Within r2SCAN+rVV10, C₁₂H₁₉BO₃ [P-1, No. 2] is found to have an electron effective mass for density of states calculations of 5.1 m_0, a Nc at 300 K of 2.9e+20 cm⁻³, a ΔE to next CB of 0.00 eV, an effective mass of a hole (m*h) of 18 m_0, a mh* (DOS) of 8.2 m_0 and an effective density of states for holes at T = 300 K of 5.8e+20 cm⁻³.
washing soda (Na₂CO₃·10H₂O) was studied in r2SCAN+rVV10, where its electron effective mass for density of states calculations equals 0.57 m_0, its Nc at 300 K equals 1.1e+19 cm⁻³, its ΔE to next CB equals 1.02 eV, its mh* (DOS) equals 22 m_0, its effective density of states for holes at T = 300 K equals 2.6e+21 cm⁻³ and its ΔE(VB1–VB2) equals 0.00 eV.
Within r2SCAN+rVV10, Rb₂S₅ [P2₁2₁2₁, No. 19] is found to have an electron effective mass for density of states calculations of 2.8 m_0, a Nc at 300 K of 1.1e+20 cm⁻³, a ΔE to next CB of 0.00 eV, an effective mass of a hole (m*h) of 6.1 m_0, a mh* (DOS) of 7.0 m_0 and an effective density of states for holes at T = 300 K of 4.7e+20 cm⁻³.
Within r2SCAN meta-GGA, KNaCmTaO₅ [P4/nmm, No. 129] is found to have an electron effective mass for density of states calculations of 1.2 m_0, a Nc at 300 K of 3.2e+19 cm⁻³, an E(next same-spin CB) − E(lowest CB) of 0.48 eV, an effective mass of a hole (m*h) of 3.0 m_0, a mh* (DOS) of 4.2 m_0 and an effective density of states for holes at T = 300 K of 2.2e+20 cm⁻³.
Within r2SCAN+rVV10, HgCd4Se5 [R3m] is found to have an electron effective mass for density of states calculations of 0.061 m_0, a Nc at 300 K of 3.8e+17 cm⁻³, a ΔE to next CB of 1.23 eV, an effective mass of a hole (m*h) of 0.94 m_0, a mh* (DOS) of 1.8 m_0 and an effective density of states for holes at T = 300 K of 5.9e+19 cm⁻³.
Within r2SCAN+rVV10, AcSbOSe2 [P4/nmm] is found to have an electron effective mass for density of states calculations of 0.72 m_0, a Nc at 300 K of 1.5e+19 cm⁻³, a ΔE to next CB of 0.00 eV, an effective mass of a hole (m*h) of 0.056 m_0, a mh* (DOS) of 0.45 m_0 and an effective density of states for holes at T = 300 K of 7.5e+18 cm⁻³.
BaIn2Te4 [Cccm] was studied in r2SCAN+rVV10, where its electron effective mass for density of states calculations equals 0.28 m_0, its Nc at 300 K equals 3.7e+18 cm⁻³, its ΔE to next CB equals 0.92 eV, its effective mass of a hole (m*h) equals 0.84 m_0, its mh* (DOS) equals 1.7 m_0 and its effective density of states for holes at T = 300 K equals 5.4e+19 cm⁻³.
RbMgBe₃F₉ [P-6c2, No. 188] was studied in r2SCAN meta-GGA, where its electron effective mass for density of states calculations equals 0.62 m_0, its Nc at 300 K equals 1.2e+19 cm⁻³, its ΔE to next CB equals 1.49 eV, its effective mass of a hole (m*h) equals 6.3 m_0, its mh* (DOS) equals 13 m_0 and its effective density of states for holes at T = 300 K equals 1.1e+21 cm⁻³.
Within r2SCAN+U, BaFe₂O₄ [P6₃22, No. 182] is found to have an electron effective mass for density of states calculations of 6.2 m_0, a Nc at 300 K of 3.9e+20 cm⁻³, an E(next same-spin CB) − E(lowest CB) of 0.00 eV, an effective mass of a hole (m*h) of 5.0 m_0, a mh* (DOS) of 11 m_0 and an effective density of states for holes at T = 300 K of 9.1e+20 cm⁻³.
Within r2SCAN meta-GGA, Na₄Sc₃PuS₈ [R-3m, No. 166] is found to have an electron effective mass for density of states calculations of 5.5 m_0, a Nc at 300 K of 3.2e+20 cm⁻³, an E(next same-spin CB) − E(lowest CB) of 0.00 eV, an opposite-spin CB edge relative to the overall CB minimum of 0.09 eV, an effective mass of a hole (m*h) of 17 m_0 and a mh* (DOS) of 5.7 m_0.
Within r2SCAN meta-GGA, Li₂LaPrO₂Te₂ [P4mm, No. 99] is found to have an electron effective mass for density of states calculations of 2.4 m_0, a Nc at 300 K of 9.6e+19 cm⁻³, a ΔE to next CB of 0.24 eV, an effective mass of a hole (m*h) of 0.59 m_0, a mh* (DOS) of 3.2 m_0 and an effective density of states for holes at T = 300 K of 1.5e+20 cm⁻³.
Within r2SCAN+rVV10, Ba3Ta2Se9 [P21/c] is found to have an electron effective mass for density of states calculations of 1.6 m_0, a Nc at 300 K of 5.2e+19 cm⁻³, a ΔE to next CB of 0.00 eV, an effective mass of a hole (m*h) of 1.3 m_0, a mh* (DOS) of 1.7 m_0 and an effective density of states for holes at T = 300 K of 5.5e+19 cm⁻³.